compound	space group	system	method	remark	density of states N(E) averaged over approximately E_F ± 0.4 eV [states/eV per atom]
NaAlSi	P4/nmm, No. 129	-	SCAN	doubtful: the average over energy may be far from the value at the Fermi level itself, and can even change the other way	0.112
HfTa4C5	R-3m	-	r2SCAN+rVV10	-	0.268
HfZrTi2N4	I4/mmm	Mo substituting for Hf, 1 in 4	DFT (PBE)	-	0.403
TiTaNbAl9	Fmm2	In substituting for Al (next to 8 Al, 2 Ta and 2 Ti), 11.1% In	SCAN	-	0.260
MoS3	Imma	neutral Mo vacancy, 32-atom cell	DFT (PBE)	-	0.576
MoN	P63/mmc	-	BLYP	-	0.424
ordered Hf0.75Ti0.25C	R-3m, No. 166	V_C^0 (next to 6 Hf), 32-atom host supercell	DFT-LDA	-	0.191
Ti8C5	R-3m, No. 166	-	BLYP	-	0.534
TaMo3S8	Pmm2, No. 25	-	r2SCAN+rVV10	-	0.210
Ta2NbC3	P-3m1, No. 164	V_Nb^0, 24-atom host supercell	DFT (PBE)	-	0.277
TaWN2	Imm2, No. 44	V_N^0, 32-atom host supercell	DFT (PBE)	-	0.313
ordered InP0.5Sb0.5	R3m, No. 160	Sn_Sb, 1 in every 7 substituted	r2SCAN+SOC	-	0.137